minyulite (KAl2(PO4)2F·4H2O)
functional: r2SCAN+rVV10
rms displacement at 298 K (H, a): 0.163 Å
rms displacement at 298 K (H, b): 0.171 Å
rms displacement at 298 K (H, c): 0.153 Å
rms displacement at 298 K (P, a): 0.070 Å
rms displacement at 298 K (P, b): 0.072 Å
rms displacement at 298 K (P, c): 0.069 Å

NdCrO3 (Pnma)
functional: r2SCAN+U
rms displacement at 298 K (Nd, a): 0.067 Å
rms displacement at 298 K (Nd, b): 0.063 Å
rms displacement at 298 K (Nd, c): 0.065 Å
rms displacement at 298 K (Cr, a): 0.053 Å
rms displacement at 298 K (Cr, b): 0.052 Å
rms displacement at 298 K (Cr, c): 0.053 Å

Al3Sn(BO3)4 (R32)
functional: r2SCAN meta-GGA
rms displacement at 298 K (Al, c): 0.059 Å
rms displacement at 298 K (Al, perpendicular to c): 0.058 Å
rms displacement at 298 K (Sn, c): 0.077 Å
rms displacement at 298 K (Sn, perpendicular to c): 0.072 Å
rms displacement at 298 K (B, c): 0.071 Å
rms displacement at 298 K (B, perpendicular to c): 0.059 Å

CaSrBa2S4 (P2/m, No. 10)
functional: r2SCAN+rVV10
rms displacement at 298 K (Ba, a): 0.094 Å
rms displacement at 298 K (Ba, b): 0.092 Å
rms displacement at 298 K (Ba, c): 0.096 Å
rms displacement at 298 K (Sr, a): 0.094 Å
rms displacement at 298 K (Sr, b): 0.090 Å
rms displacement at 298 K (Sr, c): 0.090 Å

Zn5Nd (P6/mmm, No. 191)
functional: r2SCAN meta-GGA
rms displacement at 298 K (Nd, c): 0.090 Å
rms displacement at 298 K (Nd, perpendicular to c): 0.092 Å
rms displacement at 298 K (Zn, c): 0.085 Å
rms displacement at 298 K (Zn, perpendicular to c): 0.105 Å

K2BiScTe4 (P2/m)
functional: r2SCAN+rVV10
rms displacement at 298 K (Sc, a): 0.110 Å
rms displacement at 298 K (Sc, b): 0.109 Å
rms displacement at 298 K (Sc, c): 0.119 Å
rms displacement at 298 K (Te, a): 0.110 Å
rms displacement at 298 K (Te, b): 0.105 Å
rms displacement at 298 K (Te, c): 0.109 Å

SrSbF7 (P-1, No. 2)
functional: r2SCAN meta-GGA
rms displacement at 298 K (Sr, a): 0.102 Å
rms displacement at 298 K (Sr, b): 0.113 Å
rms displacement at 298 K (Sr, c): 0.118 Å
rms displacement at 298 K (Sb, a): 0.108 Å
rms displacement at 298 K (Sb, b): 0.101 Å
rms displacement at 298 K (Sb, c): 0.113 Å

Ba3NiRu2O9 (P63/mmc)
functional: r2SCAN+U
rms displacement at 298 K (O, c): 0.088 Å
rms displacement at 298 K (O, perpendicular to c): 0.089 Å